Calculated properties

| formula | symmetry | system | method | remark | result |
|---|---|---|---|---|---|
| gaseous Ir(MeCp)(C2H4)2 | - | name: bis(ethylene)(methylcyclopentadienyl)iridium | binary-encounter-Bethe (BEB) theory on Hartree-Fock orbitals with an ωB97M-V threshold | not checked against measurements; Hartree-Fock's electronic state may differ from DFT's | total electron-impact ionization cross section Q_ion(8 eV) 0.143 Å²; total electron-impact ionization cross section Q_ion(10 eV) 0.825 Å²; total electron-impact ionization cross section Q_ion(12 eV) 2.36 Å²; total electron-impact ionization cross section Q_ion(15 eV) 5.35 Å²; total electron-impact ionization cross section Q_ion(20 eV) 11.5 Å²; total electron-impact ionization cross section Q_ion(30 eV) 20.8 Å² |
| CH3F on Si-terminated h-MoSi2(10-11) | - | - | rev-vdW-DF2 | - | C–H bond distance in the adsorbate 1.10 Å; C–F bond distance in the adsorbate 1.41 Å |
| a-InGaZnO4 (low density, 5.24 g/cc) | - | Ga atom (bonded to 4 O at 1.82 to 1.87 Å) (the 3rd highest in coupling of 3 such), non-defective cell, melt-quench realization 4 | HSE06 on r²SCAN geometries | such values missed their lab check; a learned potential made the glass | ⁷¹Ga quadrupolar coupling constant C_Q 13.4 MHz |
| a-Al2O3/a-InGaZn4O7 stack | - | O atom (bonded to 1 H at 0.96 Å and 2 Al at 1.79 to 1.81 Å; bonded to the added H; 4.3 Å into the amorphous Al2O3 from the interface) at an O vacancy with added 2 H (charge +2; 1.4 Å into the amorphous Al2O3 from the interface) in a stack | HSE06 ΔSCF | atoms' shifts narrowly missed their lab check; one small model of the interface; includes a wider rearrangement of the stack; includes this model's interface dipole | O 1s binding energy shift relative to the average inside the defect-free amorphous InGaZn4O7 2.35 eV |
| gaseous tris(N,N'-diisopropylformamidinato)indium (In(iPr-fmd)3) | - | C atom (bonded to H, N and 2 C; one of 6 alike), isolated molecule | r²SCAN+rVV10 | - | d_C-H 1.10 Å; d_C-N 1.45 Å; smallest bond length d(C–C) 1.52 Å; upper end of the C–C bond-length range 1.53 Å |
| RuAl | Pm-3m | Co on Al's site, rich limits set by the pure elements or spontaneous vacancies, ignoring other compounds | optB86b-vdW on r²SCAN geometries | not checked against measurements | E_sol(Co), Ru-rich, μ_Co = E_bulk(Co) 0.74 eV; E_sol(Co), Al-rich, μ_Co = E_bulk(Co) 2.00 eV |
| dissociation of gaseous Lu(OH)3 into Lu(OH)2 and OH | - | - | CCSD(T)//ωB97X-D3(BJ) | not checked against measurements | BDE at 0 K 5.17 eV |
| OH-terminated amorphous HfO2 (6.7 OH nm⁻²) | - | tetrakis(dimethylamido)hafnium adsorbed on a full inhibitor layer of hexafluoroacetylacetone (enol) (bound by Hhfac + OH* → C5HO2F6* + H2O; 2.5 per nm²), 1.19 nm² periodic slab model | r²SCAN+rVV10 | one patch of a glass that a learned potential made | shortest hydrogen–fluorine distance, from the molecule to an inhibitor 2.42 Å; height of the precursor's Hf relative to the undisturbed layer's topmost non-H atom 2.1 Å; net QTAIM (Bader) charge of the adsorbed species 0.06 e |
| IrAl | Pm-3m | slip by 1/2[11-1] on (112) | LDA on r²SCAN geometries | not checked against measurements; the energy rises all the way to the end | unstable stacking fault energy γ_usf with relaxation only normal to the slip plane 1624 mJ/m² |
| gas-phase reaction POCl3 + H2O → POCl2(OH) + HCl | - | - | transition-state theory on CCSD(T)//PBE0-D3(BJ) | not checked against measurements; the barrier from the reactants' complex may be much higher | lg(k′/s⁻¹) at 200 °C and 100 Pa coreactant partial pressure, pseudo-first-order -15.5; lg(k′/s⁻¹) at 300 °C and 100 Pa coreactant partial pressure, pseudo-first-order -12.4; lg(k′/s⁻¹) at 400 °C and 100 Pa coreactant partial pressure, pseudo-first-order -10.1 |
| Cu | Fm-3m | Ir on Cu's site at the top of the slip by 1/6[11-2] on (111) | r2SCAN meta-GGA | - | net atomic charge of Ir from Bader analysis, site nearest the fault plane -0.67 e; nearest-neighbour distance of Ir at the site closest to the fault plane 2.513 Å; iridium Bader net charge away from the fault (bulk-like site) -0.68 e; nearest-neighbor distance of Ir far from the fault 2.558 Å; ΔV_rel at a site remote from the fault plane 3.7 Å3 |
| Pt | Fm-3m | free-standing (111) slab, 1.81 nm thick,, d = 8 ML, current parallel to [10-1], T = 300 K | r²SCAN on rescaled PBEsol geometries | not checked against measurements | G_ball/W 42.0 G₀/nm; area-specific ballistic conductance G_bal/A 1.79 ×10¹⁵ S/m²; ballistic conductance per unit area normalised by its bulk value 0.879; electrical conductivity normalized to the bulk value for the same constant relaxation time 0.720 |
| uncovered (111) face of iridium | - | C atom (bonded to 3 H and N; one of 10 alike) of intact adsorbed Ta(NMe2)5, adsorbate coverage of 0.98 per nm² | PBEsol ΔSCF on r²SCAN+rVV10 geometries | not checked against measurements; partly dissociated, with a bond stretched by over 18%; the hole is probably overscreened in this small cell; a charge-transfer final state, so the main line may lie higher | C 1s photoemission binding-energy shift ΔE_b from the C site bonded to 3 H and N in the gas-phase PDMAT precursor, corrected by adding the surface's pre-adsorption work function 0.69 eV |
| ligand dissociation step on Al-terminated gamma-TiAl(110) (Al(CH3CH(CH2)CH3)F2* → AlF2* + CH3CH(CH2)CH3*) | - | - | rev-vdW-DF2 | this method missed its lab check; the top lies below the separated reactants or products | E_TS − E_IS, with the adsorbed reactant as initial state 0.57 eV; transition-state energy referenced to the vapour-phase reactant -1.47 eV |
| amorphous In-Ga-Zn-O (In:Ga:Zn = 4:1:1) | - | H on metal at interstitial H (charge -1) | HSE06 on r²SCAN geometries | such values missed their lab check, which had only other elements; a learned potential made the glass; some sites aren't minima in HSE06; some sites include a lasting rearrangement of the glass; most sites probably have a lower form | absolute ²H quadrupole coupling constant C_Q, averaged over 16 sites 0.055 MHz; ²H nuclear quadrupole coupling constant C_Q (absolute value, minimum over 16 sites) 0.028 MHz; max. absolute ²H QCC (C_Q, 16 sites) 0.080 MHz; 1σ spread in the magnitude of C_Q(²H) across 16 sites 0.016 MHz; size of the quadrupole coupling C_Q of ²H (mean over the 5 sites where it's bonded to 2 In) 0.058 MHz; size of the quadrupole coupling C_Q of ²H (mean over the 3 sites where it's bonded to 2 In and 1 Zn) 0.040 MHz |
| zinc blende AlN with Mg on 12.5% of the cation sites and Si on 12.5% of the cation sites | - | stress-free, one quasi-random Al36Mg6Si6N48 cell | r2SCAN meta-GGA | not checked against measurements | a lattice parameter 4.380 Å |